Task: estimate the r²SCAN result for HoAuSn in P63mc.
Answer: 5d-projected local density of states at the Fermi level per eV per holmium atom 0.20, 5d-projected local density of states at the Fermi level per eV per gold atom 0.034, 5s-projected local density of states at the Fermi level per eV per tin atom 0.004 and 5p-projected local density of states at the Fermi level per eV per tin atom 0.069

Q: What does r²SCAN give for Zr2CBi in R-3m?
A: The NN Zr–C separation is 2.33 Å and the NN Zr–Bi separation is 3.17 Å.

Task: estimate the r²SCAN result for YPdSn in P-62m.
Answer: spectral width of the indefinite-permittivity range 0.00 eV and average imaginary part of the interband relative permittivity (800–2500 nm) 24

Task: estimate the r²SCAN result for Li2DyTmSe4 in P2/m (remark: 4f levels left out).
Answer: energy above the convex hull 1 meV atom⁻¹ and calculated density 6.03 g/cm³